Computed values

Si at the Σ9 symmetric tilt grain boundary with [1-10] tilt axis and (114) habit plane in fcc Ir, segregation site: most open Ir, boundary area per solute atom = 1.25 nm² | r2SCAN meta-GGA (remark: this method missed its lab check) | segregation energy relative to a substitutional site in bulk Ir (negative = favorable segregation): -0.27 eV